First-principles data

## cubic TbNiSb(100)/cubic MnO(100) interface
r2SCAN+rVV10 results
work per unit area to separate the interface into two free surfaces: 1.26 J m-2
shortest interatomic distance across the interface: 1.89 Å
dipole-induced potential shift at the interface: 0.305 eV

## rhombohedral CuCrO$_{2}$(1-102)/tetragonal BaO$_{2}$(001) interface
r2SCAN+rVV10 results
work per unit area to separate the interface into two free surfaces: 0.704 J m-2
shortest interatomic distance across the interface: 1.97 Å
dipole-induced potential shift at the interface: 1.03 eV

## tetragonal In(110)/cubic GaP(100) interface
r2SCAN+rVV10 results
remark: this method failed a lab check: work of separation
work per unit area to separate the interface into two free surfaces: 1.42 J m-2

## cubic Ni$_{3}$Ge(110)/monoclinic YNbO$_{4}$(010) interface
r2SCAN+rVV10 results
shortest interatomic distance across the interface: 1.86 Å
dipole-induced potential shift at the interface: 0.207 eV

## interface between Ni(111) and CdF$_{2}$(110)
r2SCAN+rVV10 results
equilibrium interface separation d$_{eq}$: 2.15 Å

## hexagonal Ru(0001)/tetragonal ZnSnAs$_{2}$(110) interface
r2SCAN+rVV10 results
shortest interatomic distance across the interface: 2.37 Å
dipole-induced potential shift at the interface: 0.602 eV

## Pm-3m ScAl3(111) on P-3m1 CaMg2As2(0001)
r2SCAN+rVV10 with HSE06 band edges results
remark: this method failed a lab check: a barrier's change between two metals on one substrate
n-type barrier height: 1.07 eV
p-type barrier height: 0.774 eV

## rhombohedral Cs$_{2}$O(10-14)/trigonal Ge$_{3}$N$_{4}$(10-10) interface
r2SCAN+rVV10 results
work per unit area to separate the interface into two free surfaces: 2.11 J m-2
shortest interatomic distance across the interface: 1.71 Å
dipole-induced potential shift at the interface: -2.70 eV

## amorphous Nb0.6Ba0.4O1.9 on 4H-SiC
dielectric-dependent PBE0 results
remark: a learned potential made the glass
theoretical E$_{g}$,ins: 5.84 eV

## WSSe/SiH vdW heterojunction
r2SCAN+rVV10 with HSE06 band edges results
remark: this method failed a lab check: barrier for holes
valence band lineup (SiH measured from WSSe): -0.332 eV

## rhombohedral BaTiO$_{3}$(11-20)/tetragonal Cu$_{2}$WS$_{4}$(001) interface
r2SCAN+rVV10 results
work per unit area to separate the interface into two free surfaces: 0.341 J m-2
shortest interatomic distance across the interface: 3.05 Å
dipole-induced potential shift at the interface: 0.172 eV

## tetragonal Pt$_{2}$Si(112)/tetragonal Cu$_{2}$HgGeS$_{4}$(001) interface
r2SCAN+rVV10 results
shortest interatomic distance across the interface: 2.55 Å
dipole-induced potential shift at the interface: 0.687 eV